Calculated properties

Within HSE06, the chalcopyrite CuBSe<sub>2</sub>(110) surface (film 5.6 angstroms in thickness) is found to have a calculated energy gap of 1.90 eV. Within HISS, the (100) surface of Ba2CoB2O6 (C2/m) (12.5 Å film) (remark: not the ground state) is found to have a calculated energy gap of 4.63 eV. Within HSE06, the TiPdZnAl(110) surface (F-43m, no. 216) (film 8.7 angstroms in thickness) is found to have a calculated energy gap of 0.00 eV. Within N12-SX, the Cs<sub>2</sub>NaScH<sub>6</sub>(110) surface (Fm-3m, no. 225) (film 6.3 angstroms in thickness) is found to have a calculated energy gap of 4.03 eV. the Au<sub>5</sub>Ag<sub>2</sub>In<sub>3</sub>(001) surface (C2/c, no. 15) (film 7.7 angstroms in thickness) was studied in SOGGA, where its calculated energy gap equals 0.00 eV. the Li<sub>3</sub>SmBi<sub>2</sub>(10-10) surface (P-3m1, no. 164) (film 4.1 angstroms in thickness) was studied in PBEsol+SOC, where its calculated energy gap equals 0.00 eV. A (11-20)-oriented film of BaLaAu<sub>4</sub> (thickness: approx. 7 Å, indexing: ordered cell, substitution: Cu for outermost Au) was studied in r2SCAN, where its calculated energy gap equals 0.00 eV. Within PBEsol, PtCu5 (P2/m) is found to have a calculated energy gap of 0.00 eV. the Nb<sub>2</sub>Sn<sub>3</sub>(001) surface (Cmce, no. 64) (film 10.6 angstroms in thickness) was studied in HISS, where its calculated energy gap equals 0.00 eV. the Be<sub>2</sub>ZnSe<sub>3</sub>(010) surface (Cc, no. 9) (film 11.3 angstroms in thickness) was studied in HSEsol, where its calculated energy gap equals 3.40 eV. the In<sub>8</sub>Sn<sub>3</sub>(110) surface (C2/m, no. 12) (film 8.7 angstroms in thickness) was studied in r2SCAN, where its calculated energy gap equals 0.00 eV. A sheet of SiAsS (P-1) (1 layer) was studied in revTPSS, where its calculated energy gap equals 1.81 eV. Within PBEsol, the Ba<sub>2</sub>SrSn<sub>2</sub>Sb<sub>4</sub>(010) surface (C2/m, no. 12) (film 5.3 angstroms in thickness) (remark: doubtful: the gap is so narrow that the bands may be crossed or inverted) is found to have a calculated energy gap of 0.12 eV. Within SCAN0, RhAsTe (P2<sub>1</sub>3, no. 198) is found to have a calculated energy gap of 1.82 eV. the MnSe<sub>2</sub>O<sub>5</sub>(001) surface (C2/c, no. 15) (film 12.7 angstroms in thickness) was studied in HSE06, where its calculated energy gap equals 3.80 eV. the Sc<sub>4</sub>C<sub>2</sub>F(11-20) surface (R-3m, no. 166) (film 6.6 angstroms in thickness) was studied in r2SCAN, where its calculated energy gap equals 0.00 eV. Within HSE06, the WRu<sub>3</sub>Si<sub>2</sub>(110) surface (P4/mmm, no. 123) (film 8.1 angstroms in thickness) is found to have a calculated energy gap of 0.00 eV. ordered Si<sub>2</sub>Se<sub>0.75</sub>S<sub>0.25</sub> (Cm, no. 8) was studied in HSE06, where its calculated energy gap equals 0.58 eV. Within r2SCAN+SOC, Sc3AsTe (P21/m) is found to have a calculated energy gap of 0.00 eV. ordered Sn<sub>3</sub>Te<sub>1.5</sub>Se<sub>0.5</sub>S<sub>2</sub> (P1, no. 1) was studied in HSE06, where its calculated energy gap equals 0.00 eV. Within HSE06, Ag is found to have a calculated energy gap of 0.00 eV. As measured, Ag (Fm-3m) has a band gap of 0 eV (a metal, no gap). A nanosheet of TiCl<sub>3</sub> (C2/c, no. 15) (2L) was studied in HSE06+D3(BJ) (remark: doubtful: the cells may differ in a second way, such as a distortion that only some of them made, so their differences needn't come from the stated change), where its calculated energy gap equals 2.48 eV. A (001) film of permanganate of potash (KMnO4) (thickness ≈ 11 Å, S substituted for the outermost O) was studied in HISS, where its calculated energy gap equals 1.72 eV. MgMnPd6 (I4mm) was studied in PBEsol, where its calculated energy gap equals 0.00 eV.